Relaxed structures from a DFT study of interstitial O near the interface of amorphous Al2O3 on bixbyite In2O3(001)

They can include metastable forms and reference structures, such as a clean host or a free molecule. Learned potentials proposed many of the starting structures, and made any amorphous part.

A periodic cell (Al44In48O139, charge +1, net moment 1 μB), relaxed in r2SCAN:
231
Lattice="10.1571 0 0 0 10.1571 0 0 0 26.5713" pbc="T T T"
O 6.783 4.228 0.028
O 7.136 1.108 0.082
O 9.665 3.22 0.056
O 2.046 4.593 0.188
O 3.851 9.411 0.334
In 2.592 7.75 0.99
In 0.098 4.983 1.086
In 0.135 9.809 1.112
In 7.919 2.695 1.183
In 5.284 5.431 1.194
In 7.599 7.729 1.164
In 5.312 0.499 1.268
In 2.65 2.847 1.345
O 9.329 1.253 2.182
O 4.215 4.028 2.24
O 1.171 6.441 2.162
O 6.307 9.066 2.158
O 3.971 6.786 2.312
O 1.682 9.156 2.425
O 3.666 1.328 2.515
O 8.751 4.16 2.505
O 6.742 6.307 2.504
O 9.046 8.649 2.49
O 6.501 1.735 2.648
O 1.332 3.712 2.68
In 7.817 0.135 3.373
In 2.672 5.286 3.367
In 9.962 2.697 3.734
In 5.503 7.746 3.684
In 0.459 7.773 3.697
In 4.928 2.672 3.779
In 2.655 0.159 3.993
In 7.769 5.235 4.072
O 3.986 8.723 4.75
O 1.355 1.727 4.823
O 6.437 3.687 4.845
O 9.085 6.818 4.816
O 8.733 1.282 4.914
O 3.653 4.145 4.908
O 1.715 6.38 4.901
O 6.773 9.191 4.865
O 6.307 6.446 5.24
O 1.242 9.134 5.222
O 4.087 1.337 5.268
O 9.194 4.05 5.281
In 2.683 2.715 6.243
In 2.663 7.8 6.244
In 7.742 7.791 6.235
In 5.22 9.978 6.222
In 0.15 0.513 6.251
In 7.768 2.712 6.267
In 5.215 4.91 6.263
In 0.141 5.598 6.255
O 6.322 1.377 7.192
O 1.265 4.062 7.215
O 4.092 6.457 7.205
O 9.175 9.132 7.187
O 3.636 9.228 7.549
O 1.714 1.297 7.587
O 6.792 4.146 7.577
O 8.721 6.376 7.568
O 6.401 8.765 7.634
O 9.112 1.744 7.668
O 4.02 3.676 7.679
O 1.328 6.833 7.662
In 7.745 0.181 8.421
In 2.679 5.261 8.452
In 0.496 2.723 8.784
In 5.566 2.724 8.799
In 4.858 7.812 8.77
In 9.943 7.805 8.781
In 2.675 0.188 9.12
In 7.764 5.269 9.117
O 6.414 6.85 9.849
O 4.008 1.758 9.941
O 9.115 3.692 9.883
O 1.326 8.782 9.893
O 8.718 9.234 9.949
O 6.79 1.305 9.951
O 1.71 4.149 9.997
O 3.632 6.403 9.975
O 6.364 4.088 10.323
O 9.191 6.458 10.346
O 4.085 9.175 10.322
O 1.249 1.387 10.365
In 5.191 0.556 11.335
In 7.791 2.738 11.292
In 0.141 4.906 11.32
In 5.251 5.636 11.299
In 2.677 7.845 11.309
In 7.723 7.816 11.297
In 0.115 10.021 11.316
In 2.673 2.705 11.362
O 4.132 4.065 12.182
O 6.277 9.159 12.238
O 1.237 6.457 12.345
O 9.183 1.4 12.386
O 6.421 1.841 12.63
O 6.805 6.39 12.624
O 8.762 4.146 12.664
O 4.026 6.908 12.695
O 9.092 8.791 12.658
O 1.679 9.219 12.664
O 1.367 3.679 12.779
O 3.62 1.339 12.857
In 7.671 0.164 13.43
In 2.736 5.303 13.399
In 4.931 2.785 13.842
In 0.402 7.762 13.806
In 9.992 2.762 13.941
In 5.506 7.781 13.94
In 7.886 5.342 14.175
In 2.548 0.104 14.281
O 3.903 4.349 14.837
O 8.934 7.006 14.906
O 6.97 8.999 14.881
O 4.146 9.095 15.016
O 1.072 1.456 15.108
O 6.73 3.609 15.064
O 8.684 1.154 15.202
O 5.803 1.299 15.185
O 2.108 6.317 15.244
O 6.124 6.198 15.276
O 9.363 4.19 15.386
O 1.105 8.943 15.439
Al 7.262 2.043 15.781
Al 7.986 8.105 15.936
Al 4.767 0.217 16.069
Al 10.133 0.208 16.101
Al 5.991 4.752 16.224
O 3.347 1.232 16.32
Al 3.092 4.992 16.297
O 1.645 3.93 16.46
Al 1.714 7.377 16.649
Al 1.904 2.138 16.764
Al 0.087 4.812 16.767
O 9.12 9.085 16.919
O 4.636 4.105 17.162
O 0.183 6.543 17.259
O 7.033 7.65 17.347
O 7.455 4.892 17.361
O 0.603 1.121 17.546
O 7.331 2.11 17.548
O 5.635 9.997 17.526
O 3.038 6.265 17.586
O 1.438 8.594 17.978
Al 9.841 8.124 18.325
Al 8.014 3.524 18.412
O 9.789 3.994 18.389
Al 7.444 6.319 18.369
O 2.417 2.814 18.535
Al 5.862 8.443 18.468
Al 4.143 3.219 18.59
Al 6.541 0.872 18.696
O 4.186 8.22 18.953
O 5.936 6.497 19.233
Al 0.732 0.7 19.271
Al 3.79 6.412 19.281
Al 2.576 8.758 19.284
O 5.015 1.833 19.397
O 8.748 6.951 19.423
Al 1.09 3.581 19.48
O 6.827 9.424 19.568
O 9.733 9.502 19.619
O 6.897 3.94 19.699
O 4.188 4.572 19.711
O 2.429 0.278 19.779
O 7.706 1.454 20.02
O 2.17 7.24 20.074
O 0.275 2.162 20.197
Al 5.869 5.273 20.585
Al 8.222 9.86 20.643
O 1.814 4.7 20.666
Al 3.939 1.001 20.767
Al 6.487 2.556 20.897
O 4.361 6.332 21.19
Al 8.459 6.807 21.22
Al 1.499 6.316 21.395
O 3.081 2.404 21.544
Al 3.602 4.202 21.498
Al 9.307 2.277 21.608
O 5.557 1.196 21.746
O 7.181 5.742 21.748
O 5.428 3.92 21.78
O 7.866 8.397 21.793
O 3.732 9.46 21.753
O 9.951 6.138 21.92
O 9.145 0.541 22.019
O 7.806 3.035 22.014
Al 3.967 7.706 22.187
O 0.21 3.381 22.557
O 2.313 7.267 22.696
Al 1.884 2.779 22.946
O 1.474 0.919 22.992
Al 6.901 4.235 23.014
O 2.863 4.396 23.13
Al 2.94 10.13 23.169
Al 9.895 4.946 23.338
Al 10.126 0.039 23.394
Al 6.977 8.293 23.351
Al 5.71 1.144 23.501
O 5.246 7.734 23.472
O 0.054 8.523 23.925
O 6.885 9.982 24.032
O 4.108 0.825 24.146
O 6.269 2.697 24.079
O 8.348 4.693 24.108
O 5.927 5.198 24.33
Al 1.711 7.569 24.438
O 0.833 5.808 24.456
O 7.888 7.279 24.453
O 2.511 9.185 24.544
O 9.422 1.043 24.732
O 1.591 3.044 24.702
Al 4.901 6.598 24.868
Al 2.397 4.784 24.952
O 3.166 6.668 25.186
Al 7.943 0.298 25.397
Al 5.582 3.511 25.448
Al 7.481 5.678 25.387
Al 9.441 7.699 25.38
Al 0.405 2.151 25.598
Al 3.037 0.278 25.731
O 4.139 4.519 25.759
O 0.926 7.918 26.242
O 3.508 1.991 26.254
O 6.01 6.815 26.295
O 8.643 9.073 26.303
O 4.943 2.081 26.431
O 1.379 0.903 26.47
O 8.812 6.311 26.561

A periodic cell (Al44In48O139, charge -1, net moment 1 μB), relaxed in r2SCAN:
231
Lattice="10.1571 0 0 0 10.1571 0 0 0 26.5713" pbc="T T T"
O 9.705 3.131 0.076
O 2.017 4.585 0.206
O 3.87 9.388 0.36
O 5.936 3.497 1.04
In 0.115 4.949 1.02
In 2.614 7.762 0.982
In 7.906 2.709 1.146
In 7.563 7.678 1.126
In 0.177 9.822 1.088
In 2.72 2.822 1.173
In 5.153 5.416 1.212
In 5.26 0.559 1.279
O 9.266 1.211 2.131
O 6.288 9.044 2.108
O 1.142 6.43 2.169
O 3.932 6.815 2.345
O 3.991 4.091 2.373
O 1.668 9.158 2.446
O 3.611 1.34 2.538
O 8.748 4.153 2.493
O 6.697 6.293 2.511
O 9.034 8.617 2.468
O 1.305 3.607 2.624
O 6.457 1.587 2.762
In 7.799 0.066 3.345
In 2.54 5.223 3.368
In 5.472 7.737 3.642
In 4.881 2.687 3.73
In 9.944 2.666 3.674
In 0.428 7.758 3.67
In 2.63 0.166 3.99
In 7.735 5.214 4.027
O 6.396 3.675 4.834
O 9.056 6.797 4.819
O 3.97 8.718 4.764
O 8.719 1.248 4.894
O 1.316 1.712 4.851
O 1.668 6.36 4.92
O 6.752 9.155 4.87
O 3.597 4.147 4.987
O 6.275 6.429 5.248
O 1.218 9.113 5.23
O 4.062 1.336 5.285
O 9.164 4.024 5.27
In 0.12 0.5 6.23
In 2.661 2.7 6.245
In 7.738 2.685 6.216
In 5.182 4.894 6.246
In 0.105 5.575 6.237
In 2.64 7.783 6.224
In 7.709 7.762 6.215
In 5.2 9.965 6.19
O 6.303 1.358 7.191
O 1.229 4.052 7.234
O 4.067 6.445 7.219
O 9.149 9.116 7.189
O 1.685 1.283 7.603
O 6.772 4.122 7.573
O 8.699 6.365 7.576
O 6.381 8.753 7.639
O 3.615 9.212 7.556
O 9.081 1.733 7.664
O 3.992 3.665 7.721
O 1.306 6.82 7.67
In 7.724 0.167 8.402
In 2.654 5.25 8.444
In 0.469 2.707 8.772
In 5.554 2.709 8.783
In 4.837 7.8 8.755
In 9.923 7.796 8.765
In 2.66 0.175 9.113
In 7.741 5.252 9.101
O 3.997 1.742 9.95
O 9.099 3.681 9.887
O 6.394 6.839 9.854
O 1.307 8.77 9.899
O 6.777 1.292 9.953
O 1.692 4.141 10.007
O 3.611 6.391 9.985
O 8.7 9.227 9.952
O 6.351 4.077 10.327
O 9.172 6.448 10.349
O 4.072 9.163 10.33
O 1.234 1.379 10.373
In 5.18 0.546 11.33
In 7.776 2.727 11.285
In 0.126 4.899 11.314
In 5.236 5.629 11.292
In 2.666 7.835 11.306
In 7.713 7.806 11.29
In 0.103 10.008 11.309
In 2.661 2.7 11.353
O 4.122 4.058 12.181
O 6.269 9.152 12.242
O 9.173 1.392 12.386
O 1.223 6.448 12.352
O 6.412 1.835 12.634
O 6.793 6.385 12.63
O 8.748 4.137 12.666
O 4.017 6.9 12.702
O 9.086 8.781 12.658
O 1.675 9.214 12.667
O 1.354 3.671 12.778
O 3.611 1.336 12.862
In 7.667 0.157 13.426
In 2.723 5.293 13.399
In 4.924 2.782 13.845
In 0.404 7.763 13.814
In 9.982 2.758 13.941
In 5.501 7.769 13.946
In 7.879 5.338 14.178
In 2.543 0.105 14.285
O 3.869 4.318 14.83
O 8.931 7.005 14.903
O 6.974 8.988 14.878
O 4.148 9.091 15.013
O 1.068 1.465 15.113
O 6.731 3.604 15.079
O 8.681 1.152 15.197
O 5.796 1.294 15.182
O 2.126 6.328 15.243
O 6.106 6.175 15.28
O 9.369 4.197 15.381
O 1.105 8.958 15.435
Al 7.256 2.031 15.784
Al 8.002 8.113 15.939
Al 4.764 0.211 16.074
Al 10.141 0.218 16.107
O 3.338 1.22 16.317
Al 6.022 4.748 16.262
Al 3.104 4.985 16.301
O 1.646 3.934 16.454
Al 1.733 7.36 16.671
Al 1.909 2.147 16.78
Al 0.088 4.81 16.772
O 9.132 9.095 16.916
O 4.644 4.095 17.159
O 0.194 6.54 17.244
O 7.056 7.642 17.337
O 7.488 4.893 17.375
O 7.339 2.103 17.543
O 5.66 9.988 17.507
O 0.603 1.131 17.556
O 3.052 6.261 17.585
O 1.45 8.591 17.978
Al 9.853 8.147 18.334
Al 8.031 3.502 18.424
O 9.802 3.993 18.389
Al 7.475 6.327 18.385
O 2.419 2.833 18.532
Al 5.877 8.433 18.462
Al 4.152 3.227 18.61
Al 6.53 0.87 18.707
O 4.192 8.24 18.922
O 5.93 6.494 19.186
Al 0.726 0.729 19.296
Al 3.816 6.43 19.295
Al 2.588 8.776 19.294
O 4.992 1.807 19.364
O 8.785 6.993 19.404
Al 1.105 3.604 19.503
O 6.835 9.419 19.562
O 9.736 9.527 19.62
O 6.89 3.907 19.677
O 4.204 4.589 19.712
O 2.42 0.296 19.771
O 7.699 1.451 20.011
O 2.198 7.254 20.072
O 0.269 2.194 20.216
Al 5.907 5.287 20.585
O 1.838 4.73 20.655
Al 8.221 9.877 20.665
Al 3.947 1.004 20.785
Al 6.52 2.569 20.919
O 4.402 6.375 21.177
Al 8.522 6.848 21.223
Al 1.577 6.343 21.426
O 3.104 2.427 21.525
Al 3.647 4.21 21.511
O 7.285 5.73 21.593
O 5.57 1.212 21.726
Al 9.359 2.301 21.688
O 3.731 9.483 21.739
O 5.463 3.929 21.761
O 7.875 8.421 21.801
O 10.029 6.195 21.91
O 9.174 0.555 22.031
O 7.813 2.991 22.073
Al 4.036 7.732 22.227
O 0.286 3.396 22.596
O 2.374 7.317 22.718
O 1.492 0.922 22.962
Al 1.963 2.789 22.973
Al 6.904 4.209 23.096
O 2.89 4.434 23.113
Al 2.931 10.101 23.191
Al 10.003 5.002 23.332
Al 10.156 0.046 23.413
Al 6.945 8.319 23.374
Al 5.705 1.188 23.487
O 5.224 7.824 23.523
O 0.12 8.539 23.938
O 8.453 4.745 24.003
O 6.127 5.483 24.032
O 6.908 10.047 23.993
O 4.09 0.876 24.098
O 6.123 2.737 24.143
O 0.927 5.828 24.464
O 7.95 7.397 24.458
Al 1.768 7.596 24.48
O 2.542 9.238 24.618
O 1.76 2.991 24.736
O 9.486 1.041 24.773
Al 4.904 6.34 24.916
Al 2.522 4.792 25.049
Al 7.522 5.737 25.241
O 3.18 6.688 25.268
Al 7.917 0.371 25.394
Al 9.453 7.787 25.41
Al 0.504 2.155 25.618
O 4.364 4.58 25.66
Al 3.23 0.39 25.753
Al 5.537 3.179 25.799
O 7.183 4.111 26.061
O 6.06 6.704 26.311
O 0.914 8.02 26.294
O 8.623 9.172 26.327
O 4.194 1.889 26.419
O 6.909 1.235 26.491
O 8.856 6.363 26.521
O 1.574 1.024 26.551

A periodic cell (Al44In48O139, charge -2), relaxed in r2SCAN:
231
Lattice="10.1571 0 0 0 10.1571 0 0 0 26.5713" pbc="T T T"
O 6.414 4.008 0.115
O 1.966 4.357 0.297
O 3.874 9.467 0.33
In 2.682 7.741 0.924
In 7.81 2.712 1.081
In 0.116 4.919 1.14
In 5.298 0.568 1.23
In 7.683 7.775 1.183
In 0.343 10.002 1.246
In 5.372 5.418 1.302
In 2.587 2.649 1.433
O 8.973 1.183 1.928
O 1.215 6.442 2.083
O 6.32 9.084 2.127
O 4.18 4.025 2.258
O 4.051 6.789 2.346
O 1.844 8.958 2.445
O 1.271 1.315 2.462
O 8.721 4.105 2.472
O 6.829 6.349 2.541
O 9.129 8.688 2.505
O 3.866 1.287 2.613
O 6.488 1.791 2.625
O 1.323 3.88 2.816
In 7.778 0.149 3.312
In 2.71 5.309 3.338
In 10.06 2.561 3.571
In 0.517 7.745 3.63
In 5.51 7.786 3.669
In 4.948 2.697 3.789
In 2.543 0.273 3.896
In 7.837 5.212 4.055
O 8.769 1.27 4.849
O 9.129 6.824 4.813
O 4.014 8.766 4.777
O 6.464 3.707 4.86
O 1.753 6.4 4.906
O 6.793 9.217 4.866
O 1.328 1.831 5.046
O 3.695 4.198 4.959
O 6.341 6.465 5.245
O 1.244 9.17 5.207
O 4.087 1.392 5.331
O 9.222 4.046 5.275
In 0.169 0.534 6.247
In 7.82 2.71 6.203
In 0.177 5.591 6.203
In 2.675 7.847 6.197
In 7.771 7.805 6.19
In 5.209 10 6.182
In 2.718 2.758 6.279
In 5.247 4.939 6.252
O 6.355 1.382 7.186
O 4.105 6.477 7.215
O 9.19 9.145 7.195
O 1.274 4.102 7.272
O 6.817 4.135 7.578
O 8.742 6.388 7.567
O 6.418 8.773 7.627
O 3.649 9.236 7.578
O 1.731 1.315 7.678
O 9.115 1.75 7.675
O 4.04 3.715 7.734
O 1.349 6.867 7.654
In 7.754 0.181 8.392
In 2.683 5.292 8.441
In 4.872 7.821 8.739
In 0.511 2.724 8.78
In 5.59 2.716 8.767
In 9.953 7.805 8.752
In 2.687 0.181 9.136
In 7.78 5.264 9.085
O 6.416 6.843 9.845
O 9.124 3.68 9.889
O 1.324 8.773 9.916
O 6.799 1.29 9.958
O 4.033 1.754 9.957
O 1.729 4.158 10.023
O 3.639 6.407 9.986
O 8.719 9.232 9.952
O 6.38 4.08 10.322
O 9.196 6.453 10.348
O 4.093 9.165 10.348
O 1.252 1.384 10.418
In 5.203 0.548 11.331
In 7.786 2.721 11.28
In 0.141 4.893 11.307
In 5.249 5.62 11.273
In 2.682 7.833 11.308
In 7.728 7.806 11.276
In 0.115 10.005 11.315
In 2.684 2.7 11.355
O 4.148 4.048 12.186
O 6.282 9.143 12.247
O 1.232 6.438 12.35
O 9.169 1.376 12.396
O 8.751 4.127 12.649
O 6.797 6.38 12.614
O 6.426 1.826 12.653
O 4.024 6.883 12.698
O 9.091 8.774 12.661
O 1.676 9.19 12.684
O 1.359 3.66 12.779
O 3.621 1.312 12.865
In 7.67 0.133 13.442
In 2.734 5.28 13.383
In 0.396 7.737 13.81
In 4.917 2.744 13.863
In 9.987 2.734 13.92
In 5.515 7.75 13.932
In 7.855 5.311 14.153
In 2.561 0.066 14.289
O 3.812 4.254 14.823
O 8.908 6.98 14.878
O 6.974 8.96 14.9
O 4.151 9.03 15.007
O 1.05 1.406 15.085
O 6.699 3.567 15.094
O 8.669 1.119 15.216
O 5.787 1.231 15.207
O 2.112 6.287 15.24
O 9.318 4.159 15.337
O 6.09 6.141 15.261
O 1.099 8.9 15.458
Al 7.237 1.994 15.789
Al 7.994 8.066 15.962
Al 4.77 0.122 16.096
Al 10.126 0.166 16.098
O 3.332 1.151 16.265
Al 6.012 4.737 16.269
Al 3.037 4.922 16.285
O 1.581 3.862 16.408
Al 1.902 2.08 16.727
Al 0.034 4.766 16.72
Al 1.664 7.301 16.669
O 9.131 9.053 16.932
O 4.617 4.078 17.131
O 0.102 6.495 17.198
O 7.451 4.863 17.395
O 7.065 7.585 17.367
O 0.62 1.064 17.531
O 7.28 2.045 17.551
O 2.844 6.119 17.623
O 5.575 9.871 17.579
O 1.457 8.487 18.034
O 9.735 3.909 18.294
Al 7.976 3.45 18.415
Al 7.593 6.303 18.414
Al 9.86 8.121 18.374
O 2.43 2.759 18.451
Al 4.152 3.173 18.564
Al 5.841 8.268 18.585
Al 6.498 0.792 18.718
O 4.13 7.979 18.965
Al 0.751 0.688 19.273
Al 1.068 3.579 19.33
O 4.992 1.778 19.359
Al 3.286 6.17 19.407
O 6.2 6.573 19.392
Al 2.602 8.703 19.365
O 8.903 6.936 19.458
O 6.807 9.387 19.601
O 9.729 9.523 19.603
O 6.906 3.892 19.715
O 4.247 4.529 19.669
O 2.451 0.259 19.75
O 7.706 1.435 20.022
O 0.29 2.18 20.149
O 1.805 4.937 20.135
O 2.101 7.332 20.322
Al 5.94 5.32 20.614
Al 8.227 9.814 20.666
Al 3.941 0.984 20.774
Al 6.497 2.556 20.926
O 4.3 6.251 21.205
Al 8.578 6.769 21.28
Al 3.735 4.197 21.436
O 3.109 2.451 21.486
Al 9.264 2.253 21.559
Al 1.654 6.139 21.641
O 5.544 1.212 21.726
O 7.321 5.657 21.72
O 5.466 3.929 21.789
O 7.895 8.357 21.792
O 3.733 9.481 21.751
O 9.175 0.524 21.991
O 10.053 6.098 22.02
O 7.761 2.93 22.109
Al 3.986 7.698 22.209
O 0.142 3.384 22.459
O 2.463 4.646 22.572
Al 1.817 2.845 22.786
O 1.487 0.961 22.923
O 2.407 7.299 22.87
Al 6.947 4.209 23.124
Al 2.934 10.146 23.19
Al 10.148 0.082 23.405
Al 9.981 4.924 23.43
Al 6.943 8.294 23.354
Al 5.733 1.184 23.486
O 5.226 7.739 23.477
O 0.116 8.582 23.935
O 6.905 10.022 23.959
O 4.096 0.947 24.092
O 6.15 5.418 24.144
O 6.139 2.745 24.152
O 8.442 4.663 24.178
O 7.974 7.388 24.426
O 1.616 3.17 24.543
O 0.906 5.82 24.555
Al 1.765 7.672 24.564
O 2.573 9.285 24.611
O 9.438 1.095 24.724
Al 4.831 6.307 24.907
O 4.096 4.541 25.193
Al 2.321 4.811 25.222
Al 7.5 5.83 25.264
Al 7.915 0.36 25.39
Al 9.459 7.835 25.426
O 3.151 6.764 25.487
Al 0.458 2.248 25.55
Al 5.209 3.209 25.596
Al 3.213 0.461 25.739
O 1.566 1.087 26.334
O 6.019 6.698 26.288
O 0.907 8.043 26.267
O 8.597 9.17 26.313
O 6.833 1.214 26.414
O 4.141 1.997 26.453
O 8.796 6.353 26.543
O 9.59 3.22 26.555

A periodic cell (Al44In48O139, charge -1, net moment 1 μB), relaxed in r2SCAN:
231
Lattice="10.1571 0 0 0 10.1571 0 0 0 26.5713" pbc="T T T"
O 6.427 4.013 0.118
O 1.954 4.406 0.283
O 3.876 9.474 0.332
In 2.708 7.733 0.931
In 7.822 2.725 1.081
In 0.101 4.94 1.124
In 0.331 9.855 1.121
In 5.276 0.575 1.24
In 7.643 7.77 1.16
In 5.365 5.415 1.296
In 2.557 2.68 1.362
O 9.067 1.195 1.942
O 1.213 6.442 2.094
O 6.315 9.094 2.133
O 4.175 4.016 2.24
O 1.077 1.282 2.395
O 4.05 6.783 2.352
O 1.844 8.978 2.441
O 8.724 4.103 2.485
O 6.822 6.347 2.535
O 9.118 8.681 2.482
O 3.721 1.318 2.584
O 6.478 1.751 2.624
O 1.346 3.838 2.791
In 7.802 0.125 3.325
In 2.707 5.299 3.34
In 0.508 7.742 3.637
In 10.045 2.655 3.672
In 5.514 7.78 3.677
In 4.919 2.695 3.779
In 2.556 0.215 3.946
In 7.816 5.221 4.063
O 8.772 1.278 4.84
O 6.457 3.692 4.841
O 9.121 6.818 4.809
O 4.004 8.759 4.77
O 3.688 4.179 4.948
O 1.747 6.39 4.901
O 6.795 9.207 4.866
O 1.356 1.791 4.999
O 6.334 6.456 5.244
O 1.233 9.149 5.212
O 4.092 1.368 5.3
O 9.219 4.043 5.277
In 7.796 2.703 6.216
In 0.174 5.596 6.221
In 2.675 7.824 6.212
In 7.766 7.795 6.207
In 5.213 9.988 6.196
In 0.166 0.524 6.254
In 2.721 2.737 6.28
In 5.24 4.927 6.255
O 6.346 1.375 7.185
O 4.103 6.466 7.212
O 9.186 9.138 7.192
O 1.276 4.085 7.252
O 6.813 4.132 7.57
O 8.739 6.378 7.564
O 6.412 8.766 7.626
O 3.644 9.229 7.568
O 1.727 1.303 7.656
O 9.114 1.745 7.659
O 4.04 3.699 7.721
O 1.345 6.854 7.657
In 7.752 0.176 8.403
In 2.682 5.277 8.447
In 0.508 2.718 8.783
In 5.586 2.712 8.781
In 4.868 7.813 8.751
In 9.951 7.8 8.765
In 2.683 0.176 9.137
In 7.777 5.259 9.094
O 6.417 6.838 9.844
O 9.12 3.674 9.883
O 1.326 8.769 9.912
O 6.797 1.288 9.956
O 4.027 1.747 9.951
O 1.723 4.148 10.012
O 3.638 6.401 9.981
O 8.72 9.227 9.95
O 6.377 4.076 10.318
O 9.195 6.447 10.344
O 4.093 9.161 10.341
O 1.25 1.378 10.403
In 5.199 0.544 11.338
In 7.786 2.719 11.287
In 0.14 4.888 11.311
In 5.25 5.617 11.281
In 2.682 7.83 11.312
In 7.727 7.803 11.284
In 0.117 10.003 11.321
In 2.683 2.694 11.36
O 4.146 4.044 12.182
O 6.283 9.141 12.246
O 1.233 6.437 12.347
O 9.171 1.375 12.394
O 8.751 4.126 12.648
O 6.799 6.376 12.614
O 6.424 1.824 12.651
O 4.027 6.881 12.696
O 9.093 8.772 12.66
O 1.679 9.19 12.681
O 1.358 3.657 12.773
O 3.623 1.309 12.861
In 7.67 0.134 13.445
In 2.733 5.277 13.383
In 0.398 7.737 13.811
In 4.92 2.742 13.868
In 9.988 2.733 13.925
In 5.515 7.75 13.937
In 7.861 5.312 14.156
In 2.564 0.064 14.292
O 3.813 4.253 14.82
O 8.911 6.983 14.881
O 6.976 8.961 14.901
O 4.154 9.031 15.01
O 1.057 1.409 15.085
O 6.706 3.57 15.095
O 8.675 1.123 15.215
O 5.796 1.233 15.21
O 2.115 6.288 15.24
O 9.326 4.164 15.34
O 6.096 6.145 15.261
O 1.103 8.901 15.457
Al 7.244 1.998 15.792
Al 7.997 8.07 15.963
Al 4.777 0.125 16.098
Al 10.131 0.17 16.099
O 3.34 1.156 16.266
Al 6.02 4.74 16.268
Al 3.044 4.927 16.285
O 1.589 3.866 16.413
Al 1.911 2.084 16.727
Al 0.044 4.773 16.722
Al 1.67 7.309 16.666
O 9.134 9.057 16.934
O 4.623 4.085 17.127
O 0.109 6.503 17.202
O 7.456 4.869 17.398
O 7.066 7.592 17.37
O 0.627 1.07 17.531
O 7.292 2.05 17.557
O 2.85 6.125 17.625
O 5.577 9.879 17.587
O 1.464 8.497 18.032
O 9.748 3.922 18.303
Al 7.988 3.46 18.416
Al 7.595 6.309 18.415
Al 9.867 8.122 18.371
O 2.443 2.764 18.457
Al 4.163 3.184 18.562
Al 5.849 8.278 18.587
Al 6.51 0.8 18.72
O 4.138 7.981 18.975
Al 0.758 0.69 19.27
Al 1.081 3.58 19.336
O 5.008 1.795 19.37
Al 3.315 6.189 19.4
O 6.21 6.582 19.405
Al 2.605 8.707 19.361
O 8.906 6.939 19.46
O 6.815 9.395 19.605
O 9.738 9.523 19.608
O 6.923 3.898 19.723
O 4.269 4.544 19.664
O 2.459 0.262 19.755
O 7.72 1.44 20.035
O 0.298 2.179 20.151
O 1.839 4.916 20.173
O 2.105 7.33 20.315
Al 5.944 5.316 20.611
Al 8.236 9.816 20.665
Al 3.939 0.997 20.77
Al 6.491 2.559 20.922
O 4.296 6.252 21.212
Al 8.575 6.77 21.274
Al 3.718 4.219 21.428
Al 9.252 2.255 21.544
O 3.104 2.464 21.491
Al 1.657 6.147 21.634
O 5.541 1.214 21.729
O 7.317 5.66 21.735
O 5.457 3.934 21.793
O 7.897 8.359 21.8
O 3.738 9.486 21.759
O 9.176 0.525 21.999
O 10.055 6.107 22.018
O 7.753 2.926 22.116
Al 3.987 7.705 22.204
O 0.135 3.389 22.452
O 2.467 4.661 22.612
Al 1.811 2.856 22.783
O 1.489 0.972 22.939
O 2.407 7.312 22.867
Al 6.946 4.217 23.112
Al 2.937 10.156 23.189
Al 10.152 0.085 23.402
Al 9.98 4.931 23.421
Al 6.942 8.292 23.351
Al 5.736 1.189 23.482
O 5.222 7.733 23.486
O 0.122 8.584 23.949
O 6.898 10.02 23.974
O 4.1 0.95 24.1
O 6.149 2.739 24.169
O 8.445 4.664 24.179
O 6.144 5.405 24.161
O 7.966 7.385 24.434
O 1.595 3.195 24.545
Al 1.767 7.69 24.547
O 0.879 5.865 24.57
O 2.565 9.302 24.618
O 9.447 1.085 24.739
Al 4.832 6.327 24.899
O 4.089 4.562 25.216
Al 2.311 4.837 25.195
Al 7.502 5.817 25.262
Al 7.918 0.355 25.388
Al 9.46 7.805 25.41
Al 0.451 2.255 25.542
O 3.143 6.786 25.485
Al 5.213 3.236 25.587
Al 3.227 0.47 25.729
O 1.589 1.118 26.343
O 6.02 6.71 26.296
O 0.897 8.085 26.307
O 8.614 9.161 26.312
O 6.886 1.19 26.475
O 4.167 2.005 26.455
O 8.799 6.348 26.546
O 9.592 3.222 26.563
